Relaxed structures from a DFT study of Ni on Al's site at the threading screw (c-type) dislocation in AlN (P63mc)

They can include metastable forms and reference structures, such as a clean host or a free molecule. Learned potentials proposed many of the starting structures, and made any amorphous part.

The defect in the dipole's cell (Al335N336Ni, charge +1), relaxed in r2SCAN:
672
Lattice="17.0646 -18.8737 2.4891 20.2065 18.8737 -2.4891 0 0 9.9566" pbc="T T T"
N 26.644 11.672 -1.41
N 15.848 14.35 -1.366
N 17.371 11.686 -1.347
N 20.457 11.694 -1.212
N 23.553 11.687 -1.234
N 18.908 14.41 -1.116
N 22.006 14.401 -1.054
Al 14.229 9.898 -1.037
Al 26.672 9.87 -0.863
Al 15.797 12.557 -0.854
Al 15.8 7.228 -0.831
Al 17.35 9.892 -0.777
N 20.45 17.109 -0.803
Al 25.122 7.176 -0.732
Al 20.453 9.888 -0.658
Al 23.564 9.881 -0.687
Al 25.12 12.573 -0.673
Al 17.347 4.507 -0.558
Al 18.899 7.194 -0.65
Al 22.009 7.188 -0.616
Al 18.9 12.587 -0.637
Al 22.01 12.582 -0.578
Al 20.454 4.498 -0.462
Al 23.574 4.489 -0.505
Al 17.349 15.275 -0.535
Al 20.457 15.277 -0.399
Al 18.905 1.809 -0.229
Al 22.018 1.805 -0.214
N 34.378 1.815 -0.234
N 4.913 4.512 -0.11
Al 23.557 -0.878 0.121
Al 1.802 0.886 0.089
Al 4.898 0.885 0.088
Al 35.963 0.882 0.142
N 31.186 1.812 0.081
N 7.98 4.622 0.091
Al 14.12 -0.925 0.2
Al 7.94 0.931 0.247
N 9.334 2.079 0.17
N 32.811 4.486 0.24
Al 26.667 -0.881 0.252
Al 32.796 0.937 0.294
N 9.597 7.219 0.394
Al 15.767 -3.583 0.496
Al 25.074 -3.575 0.53
Al 6.454 3.601 0.477
N 11.154 9.908 0.532
N 11.066 -4.509 0.605
N 29.786 -4.486 0.649
N 11.159 4.513 0.582
Al 11.064 1.5 0.67
N 29.715 4.469 0.737
Al 12.665 -3.533 0.826
Al 7.979 6.356 0.801
N 12.709 7.216 0.751
Al 26.614 -6.305 0.878
Al 28.112 -3.688 0.898
Al 9.448 3.777 0.876
N 28.19 7.172 0.902
N 14.257 9.912 0.865
N 31.46 -1.922 0.974
N 12.873 1.966 1.035
Al 31.313 3.496 0.965
N 26.635 9.866 1.037
N 15.805 12.618 1.044
N 7.977 -4.493 1.06
Al 29.739 -1.543 1.052
N 14.282 4.56 1.092
N 15.816 7.219 1.07
N 17.36 9.909 1.123
Al 11.13 -6.293 1.186
N 9.56 -1.74 1.225
N 26.635 4.459 1.158
Al 11.117 6.311 1.159
N 25.09 7.172 1.165
N 20.451 9.895 1.244
N 23.545 9.888 1.214
N 25.092 12.59 1.23
Al 9.572 -9.002 1.333
Al 29.735 -6.291 1.254
N 4.901 -4.48 1.347
N 28.21 1.684 1.329
N 17.347 4.477 1.342
Al 29.779 6.263 1.312
N 18.901 7.187 1.251
N 21.998 7.18 1.286
Al 12.672 9.007 1.306
N 18.906 12.611 1.264
N 22 12.6 1.322
N 20.446 4.473 1.44
N 23.549 4.467 1.398
N 17.355 15.316 1.358
Al 31.348 -3.672 1.548
Al 9.565 -3.623 1.515
N 6.428 -1.777 1.528
Al 28.222 8.969 1.482
Al 14.224 11.698 1.451
N 20.452 15.305 1.499
Al 8.017 -6.307 1.558
N 34.404 -1.746 1.606
N 15.771 1.75 1.578
N 25.085 1.761 1.606
Al 28.216 3.587 1.625
Al 12.703 3.686 1.554
Al 14.235 6.35 1.568
Al 15.786 9.013 1.611
N 3.349 -1.77 1.667
N 18.884 1.769 1.673
N 21.993 1.768 1.688
Al 26.667 6.281 1.661
Al 25.108 8.973 1.728
Al 26.653 11.644 1.672
Al 17.339 11.696 1.733
Al 15.771 14.397 1.71
Al 17.333 6.3 1.809
Al 18.892 8.993 1.794
Al 22.001 8.987 1.836
Al 23.556 11.678 1.843
Al 6.469 -3.612 1.917
Al 15.772 3.609 1.912
Al 20.444 6.294 1.915
Al 23.555 6.289 1.872
Al 20.448 11.687 1.864
N 17.307 -0.93 1.992
N 20.436 -0.923 1.985
N 23.555 -0.928 2.024
N 1.795 0.926 1.99
N 4.899 0.932 1.994
N 35.944 0.933 2.039
Al 25.111 3.604 1.989
Al 18.89 14.384 1.962
Al 22.004 14.377 2.023
Al 3.36 -3.602 2.073
N 14.098 -0.976 2.12
N 26.66 -0.965 2.14
N 7.945 0.943 2.112
Al 18.883 3.602 2.076
Al 21.995 3.601 2.099
Al 7.881 -0.885 2.223
Al 32.848 -0.904 2.238
Al 10.669 -0.716 2.204
Al 14.136 0.947 2.185
N 32.756 0.983 2.207
N 18.864 -14.375 2.335
N 18.873 -3.61 2.261
N 21.991 -3.608 2.278
Al 4.894 -0.91 2.335
Al 29.342 0.709 2.326
Al 17.316 0.911 2.336
Al 26.558 0.891 2.296
Al 20.445 17.07 2.272
N 15.739 -14.377 2.438
N 20.429 -6.292 2.44
N 15.752 -3.62 2.392
N 25.102 -3.612 2.429
Al 1.802 -0.908 2.373
Al 35.966 -0.906 2.37
Al 20.431 0.911 2.374
Al 23.53 0.914 2.373
N 10.974 1.002 2.433
N 6.472 3.626 2.383
N 17.309 -11.691 2.521
N 20.424 -11.676 2.485
N 18.87 -8.989 2.522
N 17.315 -6.302 2.495
N 23.546 -6.291 2.534
N 23.523 -11.637 2.6
N 15.759 -9.01 2.639
N 21.98 -8.971 2.551
N 14.188 -11.692 2.707
N 25.101 -8.978 2.727
N 14.205 -6.345 2.696
N 12.636 -3.686 2.732
Al 15.742 -1.769 2.729
Al 18.872 -1.78 2.666
Al 21.984 -1.779 2.684
N 29.672 -1.025 2.739
Al 3.352 1.784 2.674
N 9.553 3.704 2.736
N 8.025 6.336 2.702
N 26.653 -6.301 2.775
N 28.182 -3.636 2.78
Al 25.081 -1.778 2.794
Al 6.434 1.789 2.772
Al 34.395 1.775 2.804
Al 17.316 -15.294 2.882
Al 20.421 -15.292 2.855
N 12.637 -9.003 2.898
Al 20.427 -4.475 2.914
N 31.279 3.643 2.876
Al 18.874 -12.596 3.036
N 11.071 -11.696 3.022
Al 17.325 -4.481 2.969
Al 23.526 -4.477 3.002
Al 9.491 1.857 3.041
Al 4.907 4.49 2.965
Al 14.211 -15.292 3.063
Al 15.771 -12.598 3.146
Al 21.97 -12.582 3.077
Al 17.33 -9.901 3.15
Al 20.425 -9.884 3.108
Al 18.878 -7.184 3.072
Al 21.973 -7.172 3.097
N 11.082 -6.31 3.087
N 11.159 6.289 3.06
Al 23.515 -9.861 3.218
N 9.532 -9.002 3.232
Al 15.786 -7.211 3.198
N 29.774 -6.261 3.151
Al 14.24 -4.543 3.179
Al 28.091 -1.834 3.192
Al 7.976 4.53 3.222
N 29.733 6.282 3.212
N 12.708 8.987 3.207
Al 14.224 -9.902 3.336
Al 25.071 -7.185 3.27
Al 26.603 -4.505 3.266
Al 12.724 -1.962 3.317
Al 32.885 4.515 3.294
N 14.261 11.689 3.35
Al 12.664 -12.604 3.403
N 9.423 -3.728 3.385
N 31.315 -3.511 3.447
N 28.191 8.975 3.383
Al 26.632 -9.867 3.465
Al 12.676 -7.21 3.485
N 7.956 -6.337 3.459
Al 31.342 1.938 3.486
N 12.671 3.531 3.452
N 28.079 3.686 3.5
N 14.249 6.282 3.463
Al 9.564 7.202 3.465
N 15.806 8.988 3.509
Al 11.12 -9.908 3.639
Al 28.183 -7.176 3.573
N 26.614 6.31 3.563
N 25.082 8.983 3.629
Al 11.121 9.897 3.612
N 17.36 11.692 3.631
N 26.634 11.662 3.574
N 15.822 14.393 3.604
Al 11.099 -4.52 3.67
Al 29.721 -4.48 3.722
Al 11.074 4.504 3.679
N 17.348 6.275 3.708
N 18.902 8.983 3.695
N 21.996 8.983 3.738
N 23.548 11.694 3.745
Al 9.566 -7.217 3.846
N 6.428 -3.579 3.827
N 10.963 -1.373 3.8
N 15.787 3.567 3.803
Al 29.746 4.502 3.8
N 20.444 6.275 3.815
N 23.536 6.274 3.774
Al 12.662 7.199 3.84
N 20.452 11.695 3.766
N 29.605 1.328 3.924
N 25.075 3.574 3.896
Al 14.225 9.893 3.943
N 18.905 14.407 3.864
N 22.007 14.405 3.925
N 3.34 -3.573 3.973
N 18.887 3.575 3.975
N 21.985 3.573 3.999
Al 28.218 7.192 3.975
N 7.903 -0.867 4.071
N 32.811 -0.864 4.133
N 14.128 0.869 4.1
Al 14.198 4.493 4.145
Al 15.776 7.198 4.146
Al 26.663 9.869 4.12
Al 15.786 12.581 4.113
Al 7.967 -4.599 4.176
Al 9.286 -2.057 4.206
Al 31.167 -1.75 4.215
N 4.879 -0.876 4.234
N 17.312 0.878 4.23
N 26.569 0.871 4.162
Al 25.095 7.207 4.249
Al 17.338 9.891 4.199
N 20.461 17.11 4.173
N 1.792 -0.877 4.272
N 35.953 -0.873 4.262
N 20.43 0.882 4.273
N 23.524 0.879 4.272
Al 12.462 1.769 4.256
Al 26.62 4.573 4.267
Al 18.884 7.192 4.326
Al 20.446 9.89 4.321
Al 23.554 9.892 4.293
Al 18.896 12.586 4.343
Al 25.118 12.578 4.306
Al 4.901 -4.506 4.425
Al 27.985 2.039 4.364
Al 17.314 4.497 4.417
Al 21.994 7.194 4.363
Al 22.006 12.585 4.401
Al 17.347 15.28 4.437
Al 20.432 4.499 4.516
Al 23.539 4.503 4.476
N 15.808 -1.826 4.625
N 18.898 -1.809 4.566
N 22.011 -1.806 4.585
Al 34.372 -1.802 4.65
N 3.376 1.812 4.575
Al 15.708 1.805 4.598
Al 20.458 15.278 4.578
Al 6.431 -1.809 4.665
N 25.145 -1.799 4.695
N 6.516 1.813 4.674
Al 18.862 1.809 4.742
Al 25.065 1.819 4.717
N 34.429 1.824 4.699
N 17.309 -15.261 4.782
N 20.425 -15.259 4.756
N 20.445 -4.494 4.815
Al 3.346 -1.808 4.751
Al 21.976 1.811 4.771
N 18.875 -12.577 4.937
N 17.333 -4.509 4.869
N 23.568 -4.49 4.903
N 9.695 1.864 4.898
N 4.937 4.504 4.869
N 14.189 -15.257 4.958
N 15.757 -12.579 5.047
N 21.987 -12.564 4.979
N 17.327 -9.899 5.05
N 20.436 -9.879 5.009
N 18.884 -7.194 4.973
N 21.998 -7.179 4.998
N 28.243 -1.853 5.046
N 23.545 -9.865 5.118
N 15.786 -7.235 5.098
N 14.266 -4.62 5.076
Al 17.349 -0.882 5.064
Al 20.444 -0.882 5.063
Al 23.55 -0.876 5.104
Al 1.819 0.887 5.067
Al 4.934 0.883 5.077
Al 35.993 0.885 5.109
N 8.057 4.524 5.113
Al 17.312 -17.09 5.183
N 14.205 -9.892 5.236
N 25.112 -7.188 5.169
N 26.681 -4.509 5.162
N 12.914 -2.079 5.15
Al 14.306 -0.929 5.226
Al 8.128 0.926 5.177
N 32.866 4.555 5.193
N 12.643 -12.564 5.298
Al 18.887 -3.578 5.34
Al 26.666 -0.85 5.254
Al 32.959 0.918 5.331
N 31.472 1.956 5.342
Al 18.873 -14.394 5.413
N 26.668 -9.876 5.365
N 12.647 -7.216 5.388
Al 21.99 -3.574 5.358
N 9.611 7.208 5.363
Al 15.769 -14.396 5.516
N 11.088 -9.903 5.54
N 28.23 -7.187 5.472
Al 20.432 -6.275 5.518
Al 15.791 -3.598 5.458
Al 25.094 -3.568 5.513
Al 6.478 3.585 5.471
N 11.156 9.903 5.511
Al 17.33 -11.699 5.599
Al 20.425 -11.685 5.563
Al 18.881 -8.986 5.599
Al 21.976 -8.971 5.632
Al 17.337 -6.29 5.569
Al 23.535 -6.272 5.614
N 11.087 -4.51 5.57
N 29.798 -4.494 5.619
N 11.179 4.51 5.573
Al 23.514 -11.663 5.688
Al 15.791 -9.011 5.719
N 9.536 -7.211 5.747
Al 11.184 -1.5 5.651
N 29.728 4.497 5.693
N 12.705 7.204 5.738
Al 14.228 -11.688 5.782
Al 25.08 -8.978 5.807
Al 14.265 -6.354 5.789
Al 29.816 1.106 5.831
Al 9.58 3.535 5.798
Al 8.019 6.302 5.773
N 14.258 9.904 5.843
Al 26.633 -6.287 5.857
Al 12.798 -3.776 5.861
Al 28.18 -3.587 5.883
N 28.189 7.191 5.877
Al 12.675 -9.004 5.976
N 9.374 -1.963 6.019
Al 31.39 3.684 5.987
N 14.269 4.493 6.028
N 15.81 7.2 6.043
N 26.645 9.889 6.02
N 15.817 12.602 6.014
Al 11.121 -11.692 6.105
N 7.965 -4.557 6.08
Al 11.115 6.292 6.15
N 17.36 9.899 6.098
Al 11.128 -6.309 6.152
Al 29.737 -6.282 6.232
N 31.419 -1.762 6.172
Ni 29.654 -1.301 6.221
N 12.684 1.742 6.195
N 28.128 1.867 6.195
N 26.643 4.503 6.174
N 18.902 7.186 6.228
N 25.091 7.189 6.151
N 20.453 9.895 6.222
N 23.548 9.896 6.194
N 18.91 12.607 6.243
N 25.104 12.602 6.206
Al 9.573 -9.002 6.309
N 4.899 -4.473 6.326
N 17.347 4.481 6.321
Al 29.779 6.287 6.282
N 21.999 7.182 6.265
Al 12.673 8.998 6.285
N 22.006 12.602 6.301
N 17.366 15.318 6.34
N 20.45 4.474 6.418
N 23.552 4.469 6.376
Al 14.23 11.69 6.423
Al 9.543 -3.683 6.54
Al 31.303 -3.616 6.518
N 34.434 -1.755 6.548
N 15.819 1.778 6.502
Al 12.681 3.622 6.484
Al 14.23 6.306 6.522
Al 28.228 8.984 6.462
N 20.463 15.305 6.477
Al 8.01 -6.346 6.56
N 6.477 -1.747 6.561
N 18.901 1.772 6.644
N 25.129 1.753 6.614
Al 28.237 3.636 6.649
Al 15.785 8.999 6.583
N 3.364 -1.766 6.652
N 22.01 1.768 6.672
Al 26.669 6.311 6.659
Al 25.114 8.99 6.71
Al 17.345 11.684 6.708
Al 26.676 11.679 6.65
Al 15.799 14.363 6.689
Al 17.335 6.301 6.787
Al 18.895 8.99 6.772
Al 22.005 8.989 6.815
Al 20.453 11.687 6.843
Al 23.566 11.686 6.821
Al 6.475 -3.606 6.897
Al 15.778 3.613 6.889
Al 20.447 6.294 6.893
Al 23.558 6.292 6.852
Al 18.901 14.382 6.938
N 17.349 -0.929 6.971
N 20.455 -0.923 6.965
N 23.574 -0.927 7.002
N 1.818 0.928 6.968
N 4.943 0.934 6.973
N 35.98 0.935 7.011
Al 25.12 3.606 6.968
Al 22.016 14.379 7.001
N 17.323 -17.061 7.082
Al 3.363 -3.598 7.056
N 14.304 -0.94 7.091
N 26.717 -0.923 7.146
N 8.152 0.979 7.098
Al 18.889 3.604 7.051
Al 22.003 3.601 7.081
N 18.886 -3.611 7.242
Al 8.111 -0.944 7.167
Al 32.943 -0.886 7.235
Al 11.578 0.72 7.178
Al 14.366 0.887 7.198
N 32.93 0.939 7.191
N 18.877 -14.375 7.314
N 22.001 -3.607 7.257
Al 4.931 -0.907 7.317
Al 35.984 -0.905 7.346
Al 17.355 0.913 7.311
Al 26.737 0.967 7.274
Al 20.47 17.07 7.251
N 15.756 -14.373 7.417
N 20.437 -6.295 7.419
N 15.774 -3.623 7.364
N 25.118 -3.597 7.409
N 11.276 -0.997 7.41
Al 1.816 -0.906 7.352
Al 20.45 0.912 7.352
Al 23.568 0.914 7.354
N 6.494 3.623 7.367
N 17.318 -11.688 7.5
N 20.435 -11.68 7.465
N 18.877 -8.991 7.501
N 21.99 -8.979 7.531
N 17.324 -6.306 7.471
N 23.554 -6.289 7.514
N 23.548 -11.666 7.585
N 15.767 -9.003 7.62
Al 18.896 -1.781 7.649
Al 3.377 1.785 7.648
N 14.205 -11.67 7.683
N 25.108 -8.981 7.706
N 14.221 -6.332 7.69
N 12.693 -3.7 7.721
Al 22.003 -1.777 7.663
Al 6.506 1.772 7.707
N 9.61 3.688 7.704
N 8.038 6.346 7.665
Al 20.436 -15.293 7.833
N 26.664 -6.292 7.753
N 28.228 -3.601 7.782
Al 15.813 -1.786 7.75
Al 25.121 -1.756 7.763
Al 34.452 1.778 7.822
N 31.294 3.588 7.849
Al 17.329 -15.293 7.862
N 12.642 -8.993 7.876
Al 17.338 -4.487 7.944
Al 20.437 -4.477 7.893
N 29.806 0.646 7.897
Al 4.918 4.483 7.947
Al 14.227 -15.283 8.035
Al 18.882 -12.596 8.016
N 11.084 -11.68 8.007
Al 23.539 -4.47 7.977
Al 12.754 -1.853 8.024
N 29.953 -0.817 8.018
Al 15.779 -12.593 8.123
Al 21.982 -12.59 8.06
Al 17.335 -9.899 8.13
Al 20.431 -9.888 8.087
Al 18.884 -7.187 8.051
Al 21.982 -7.176 8.075
N 11.087 -6.285 8.053
N 29.775 -6.269 8.134
Al 28.21 -1.775 8.127
N 11.163 6.311 8.051
Al 23.528 -9.877 8.195
N 9.537 -8.982 8.211
Al 15.796 -7.207 8.186
Al 25.08 -7.182 8.244
Al 14.269 -4.527 8.207
Al 26.626 -4.484 8.219
Al 31.372 1.738 8.175
Al 8.004 4.544 8.151
N 29.739 6.243 8.185
N 12.71 9.001 8.184
Al 14.231 -9.889 8.317
Al 9.521 1.963 8.292
Al 32.885 4.471 8.301
N 14.264 11.692 8.324
Al 12.691 -12.567 8.389
Al 26.635 -9.878 8.442
N 31.345 -3.586 8.405
N 9.574 -3.527 8.439
N 12.824 3.73 8.354
N 14.29 6.338 8.423
Al 9.566 7.208 8.448
N 28.196 8.96 8.362
Al 12.68 -7.199 8.459
Al 28.185 -7.179 8.55
N 7.996 -6.279 8.456
N 15.818 9.006 8.484
Al 11.123 -9.893 8.621
N 28.232 3.473 8.551
Al 11.146 4.519 8.639
N 26.654 6.246 8.555
N 25.098 8.967 8.608
Al 11.12 9.899 8.589
Al 11.171 -4.502 8.668
Al 29.739 -4.489 8.699
N 17.362 6.284 8.69
N 18.911 8.982 8.673
N 22.003 8.979 8.716
Al 9.583 -7.197 8.837
N 6.458 -3.564 8.788
N 11.284 1.379 8.774
N 15.82 3.581 8.799
Al 29.813 4.461 8.801
N 20.456 6.274 8.793
N 23.552 6.263 8.751
Al 12.679 7.215 8.806
N 25.11 3.551 8.86
N 3.358 -3.572 8.954
N 14.345 0.871 9.045
N 18.911 3.575 8.952
N 22.009 3.57 8.979
Al 28.234 7.17 8.962
Al 8.046 -4.492 9.134
Al 31.44 -1.836 9.07
N 8.117 -0.864 9.083
N 32.957 -0.837 9.101
Al 14.28 4.6 9.144
Al 9.776 -1.77 9.245
N 4.934 -0.875 9.21
N 35.989 -0.873 9.245
N 17.371 0.879 9.211
N 23.583 0.875 9.25
N 26.747 0.856 9.179
Al 12.961 2.059 9.179
Al 26.702 4.461 9.229
N 1.816 -0.878 9.251
N 20.463 0.88 9.251
Al 28.433 1.701 9.341
Al 4.931 -4.494 9.401
N 3.35 1.813 9.548
Al 6.536 -1.802 9.58
N 18.878 -1.807 9.551
N 22.01 -1.805 9.564
N 6.439 1.829 9.603
Al 15.817 1.811 9.639
N 20.437 -15.258 9.733
Al 3.382 -1.805 9.721
N 15.735 -1.81 9.652
N 25.145 -1.807 9.665
Al 34.426 -1.797 9.66
Al 25.166 1.8 9.659
N 17.319 -15.26 9.762
N 17.31 -4.501 9.847
N 20.435 -4.492 9.794
N 14.203 -15.263 9.935
N 18.876 -12.575 9.916
N 23.555 -4.492 9.878
N 12.552 -1.861 9.881
N 15.758 -12.577 10.023
N 21.991 -12.569 9.959
N 17.319 -9.89 10.03
N 20.433 -9.879 9.988
N 18.875 -7.19 9.953
N 21.991 -7.18 9.975
N 28.26 -1.884 10.021
Al 20.438 -0.882 10.041
N 23.543 -9.866 10.093
N 15.761 -7.207 10.083
N 25.102 -7.195 10.144
N 14.189 -4.522 10.098
N 26.643 -4.532 10.117
Al 17.316 -0.88 10.053
Al 17.333 -17.09 10.163
N 14.199 -9.895 10.217
N 12.644 -12.594 10.289
N 26.667 -9.872 10.344
Al 18.874 -3.577 10.318
Al 21.981 -3.574 10.335
Al 18.88 -14.393 10.391
N 12.633 -7.209 10.357
Al 15.775 -14.393 10.492
Al 20.427 -11.686 10.541
N 11.087 -9.909 10.519
N 28.223 -7.183 10.451
Al 20.426 -6.273 10.496
Al 17.328 -11.694 10.577
Al 18.877 -8.984 10.578
Al 21.973 -8.971 10.607
Al 17.325 -6.282 10.552
Al 23.527 -6.275 10.59
Al 23.519 -11.664 10.657
Al 15.778 -8.997 10.698
N 9.54 -7.206 10.734
Al 14.225 -11.696 10.765
Al 25.075 -8.981 10.783
Al 14.224 -6.302 10.761
Al 12.671 -8.998 10.954
Al 11.121 -11.704 11.08
N 17.3 -17.064 12.065
